formula & symmetry & method & result \\
\hline
AgCd2GaO4 & I-42m & r²SCAN & Λ_50 at 300 K (phonon BTE, r2SCAN) 2.7 nm; four-phonon scattering fraction for heat-carrying modes at 300 K from the Boltzmann transport equation with r2SCAN 38.0 % \\
tetragonal CdMnAl4Se8 & P-4 & r²SCAN+rVV10 & Λ_50 at 300 K (phonon BTE, r2SCAN) 106.5 nm; four-phonon scattering fraction for heat-carrying modes at 300 K from the Boltzmann transport equation with r2SCAN 10.0 % \\
triclinic LiMn(PO4)(OH) & P-1 & r²SCAN & Λ_50 at 300 K (phonon BTE, r2SCAN) 23.1 nm; four-phonon scattering fraction for heat-carrying modes at 300 K from the Boltzmann transport equation with r2SCAN 9.7 % \\
Ca2BN & C2/m & r²SCAN+rVV10 & Λ_50 at 300 K (phonon BTE, r2SCAN) 58.4 nm; four-phonon scattering fraction for heat-carrying modes at 300 K from the Boltzmann transport equation with r2SCAN 4.0 % \\
tetragonal AgIn3As2Se2 & P-4m2 & r²SCAN+rVV10 & Λ_50 at 300 K (phonon BTE, r2SCAN) 12.1 nm; four-phonon scattering fraction for heat-carrying modes at 300 K from the Boltzmann transport equation with r2SCAN 35.7 % \\
orthorhombic InSb(P2O7)2 & Pna21 & r²SCAN & Λ_50 at 300 K (phonon BTE, r2SCAN) 33.7 nm; four-phonon scattering fraction for heat-carrying modes at 300 K from the Boltzmann transport equation with r2SCAN 27.3 % \\
Y4Ga2O9 & P21/c & r²SCAN & Λ_50 at 300 K (phonon BTE, r2SCAN) 37.4 nm; four-phonon scattering fraction for heat-carrying modes at 300 K from the Boltzmann transport equation with r2SCAN 16.3 % \\
tetragonal GdZnAsO & P4/nmm & r²SCAN & Λ_50 at 300 K (phonon BTE, r2SCAN) 20.1 nm; four-phonon scattering fraction for heat-carrying modes at 300 K from the Boltzmann transport equation with r2SCAN 8.0 % \\
orthorhombic Na2MnCl4 & Pbam & r²SCAN & Λ_50 at 300 K (phonon BTE, r2SCAN) 4.7 nm; four-phonon scattering fraction for heat-carrying modes at 300 K from the Boltzmann transport equation with r2SCAN 17.0 % \\
monoclinic Sr5Ga6O14 & P21/c & r²SCAN & Λ_50 at 300 K (phonon BTE, r2SCAN) 10.3 nm; four-phonon scattering fraction for heat-carrying modes at 300 K from the Boltzmann transport equation with r2SCAN 13.2 %; largest eigenvalue of κ_lat (r2SCAN, phonon BTE, T = 300 K) 1.66 W/m-K \\
GdSbTe3 & R3m & r²SCAN+rVV10 & Λ_50 at 300 K (phonon BTE, r2SCAN) 29.9 nm; four-phonon scattering fraction for heat-carrying modes at 300 K from the Boltzmann transport equation with r2SCAN 7.0 % \\
orthorhombic Zr3AuO & Cmcm & r²SCAN & Λ_50 at 300 K (phonon BTE, r2SCAN) 40.5 nm; four-phonon scattering fraction for heat-carrying modes at 300 K from the Boltzmann transport equation with r2SCAN 5.2 % \\
LiRuF6 & R-3 & r²SCAN & Λ_50 at 300 K (phonon BTE, r2SCAN) 7.6 nm; four-phonon scattering fraction for heat-carrying modes at 300 K from the Boltzmann transport equation with r2SCAN 21.0 % \\
rhombohedral CrGeSe3 & R-3 & r²SCAN+rVV10 & Λ_50 at 300 K (phonon BTE, r2SCAN) 132.3 nm; four-phonon scattering fraction for heat-carrying modes at 300 K from the Boltzmann transport equation with r2SCAN 4.0 % \\
MgFeO4 & Cmcm & r²SCAN & Λ_50 at 300 K (phonon BTE, r2SCAN) 23.2 nm; four-phonon scattering fraction for heat-carrying modes at 300 K from the Boltzmann transport equation with r2SCAN 8.6 %; fraction of bulk lattice thermal conductivity retained at a grain size of 50 nm at 300 K (r2SCAN) 62.9 % \\
rhombohedral ordered GaSb0.5P0.5 & R3m & r²SCAN & Λ_50 at 300 K (phonon BTE, r2SCAN) 204.1 nm; four-phonon scattering fraction for heat-carrying modes at 300 K from the Boltzmann transport equation with r2SCAN 11.4 % \\
orthorhombic Ba2In2Se5 & Pbca & r²SCAN+rVV10 & Λ_50 at 300 K (phonon BTE, r2SCAN) 30.2 nm; four-phonon scattering fraction for heat-carrying modes at 300 K from the Boltzmann transport equation with r2SCAN 6.0 % \\
orthorhombic Pr3GaSe2 & Immm & r²SCAN & Λ_50 at 300 K (phonon BTE, r2SCAN) 48.6 nm; four-phonon scattering fraction for heat-carrying modes at 300 K from the Boltzmann transport equation with r2SCAN 9.5 % \\
trigonal Mg2MnF6 & P-31m & r²SCAN & Λ_50 at 300 K (phonon BTE, r2SCAN) 21.3 nm; four-phonon scattering fraction for heat-carrying modes at 300 K from the Boltzmann transport equation with r2SCAN 6.6 % \\
rhombohedral Y2SiTe & R-3m & r²SCAN+rVV10 & Λ_50 at 300 K (phonon BTE, r2SCAN) 45.6 nm; four-phonon scattering fraction for heat-carrying modes at 300 K from the Boltzmann transport equation with r2SCAN 13.0 % \\
CuIn2AsSe2 & I-4m2 & r²SCAN+rVV10 & Λ_50 at 300 K (phonon BTE, r2SCAN) 190.4 nm; four-phonon scattering fraction for heat-carrying modes at 300 K from the Boltzmann transport equation with r2SCAN 20.8 %; relative increase in κ_ph at T = 300 K with all elements monoisotopic (r²SCAN including dispersion forces) 0.45 % \\
cubic Cr4SiS8 & F-43m & r²SCAN & Λ_50 at 300 K (phonon BTE, r2SCAN) 196.7 nm; four-phonon scattering fraction for heat-carrying modes at 300 K from the Boltzmann transport equation with r2SCAN 3.8 % \\
rhombohedral InGeTe & R-3m & r²SCAN+rVV10 & Λ_50 at 300 K (phonon BTE, r2SCAN) 85.3 nm; four-phonon scattering fraction for heat-carrying modes at 300 K from the Boltzmann transport equation with r2SCAN 17.2 % \\
NdScTe3 & Pnma & r²SCAN+rVV10 & Λ_50 at 300 K (phonon BTE, r2SCAN) 10.3 nm; four-phonon scattering fraction for heat-carrying modes at 300 K from the Boltzmann transport equation with r2SCAN 8.2 % \\